Simulation summary

| crystal | space group | case | functional | remark | top zone-centre optical mode [1/cm] |
|---|---|---|---|---|---|
| tetragonal Ti<sub>2</sub>FeIr<sub>2</sub>PdAl<sub>2</sub> | No. 115 | - | r2SCAN meta-GGA | without LO-TO splitting | 356 |
| tetragonal Na<sub>2</sub>TlNbO<sub>4</sub> | No. 121 | - | AM05 | without LO-TO splitting | 791 |
| orthorhombic Cd<sub>3</sub>ZnTe<sub>4</sub> | No. 38 | uniaxial [100] strain of -3% | PET-OMat-S+D3(BJ) (machine-learned potential) | without LO-TO splitting | 169 |
| WC-type ZrS | P-6m2 | -2% biaxial strain in the (10-10) plane | HISS | without LO-TO splitting | 361 |
| orthorhombic In<sub>2</sub>AlSb<sub>3</sub> | No. 20 | - | GGA-PBEsol | without LO-TO splitting | 303 |
| orthorhombic Zr<sub>3</sub>SiSe | No. 63 | (001) plane strained biaxially by +1.6% | r2SCAN meta-GGA | without LO-TO splitting | 348 |
| orthorhombic Nb<sub>2</sub>Pd | No. 69 | (100) plane strained biaxially by -1% | HSE06 hybrid DFT | doubtful: differences from other cells or methods may come from unequal k-meshes, smearings or other settings; without LO-TO splitting | 239 |
| Y2Pt2Sn | Immm | - | HSE06 hybrid DFT | without LO-TO splitting | 186 |
| monoclinic Ca<sub>6</sub>S<sub>5</sub>Se | No. 12 | uniaxial [100] strain of -2% | GGA-PBEsol | without LO-TO splitting | 278 |
| monoclinic BiSbTe | No. 12 | at p = 1 GPa | HSE06+D3(BJ) | without LO-TO splitting | 149 |
| trigonal Fe<sub>2</sub>Zn<sub>3</sub> | No. 164 | - | GGA-PBEsol | without LO-TO splitting | 302 |
| trigonal W<sub>2</sub>RuCuAl<sub>8</sub> | No. 149 | - | MACE-MPA-0 (machine-learned potential) | without LO-TO splitting | 320 |